{"formula": "3 ML film of MoS2 with layer sequence (AbA)(BcB)(CaC)", "case": "atomic planes listed from the bottom, A/B/C for anions and a/b/c for cations", "xc": "rev-vdW-DF2 with spin-orbit coupling", "remark": "not checked against measurements", "valence band maximum relative to the vacuum above (at Γ) [eV]": -5.643, "share of the valence band maximum on layer 1 from the bottom [%]": 15, "share of the valence band maximum on layer 2 from the bottom [%]": 58, "share of the valence band maximum on layer 3 from the bottom [%]": 28, "conduction band minimum relative to the vacuum above (at 0.53 of the way from Γ to K) [eV]": -4.609, "share of the conduction band minimum on layer 1 from the bottom [%]": 42}
{"formula": "a 5-layer stack of WS2 in AbA BcB AbA CaC AbA stacking", "case": "sites lettered from the bottom, anions in capitals", "xc": "rev-vdW-DF2", "remark": "not checked against measurements", "valence band maximum relative to the vacuum above [eV]": -5.346, "conduction band minimum relative to the vacuum above [eV]": -4.279}
{"formula": "0°-aligned H-MoTe2 homobilayer with the top layer's anions over the bottom layer's cations (AbA BcB)", "case": "biaxial strain of +1%, stacking sequence read from the bottom up, capital letters denote anions", "xc": "optB86b-vdW", "remark": "not checked against measurements", "valence band maximum relative to the vacuum above [eV]": -4.983, "conduction band minimum relative to the vacuum above [eV]": -4.072}
{"formula": "α-In2Se3/α-In2Se3 bilayer (top layer fourfold side up, bottom layer fourfold side down, stacking AbBcA BaCcB)", "case": "biaxial strain of -1%, stacking sequence read from the bottom up, capital letters denote anions", "xc": "rev-vdW-DF2", "remark": "not checked against measurements; a layer's own planes slip at some shifts, so it may keep its form only by symmetry", "valence band maximum relative to the vacuum above [eV]": -5.173, "conduction band minimum relative to the vacuum above [eV]": -4.662}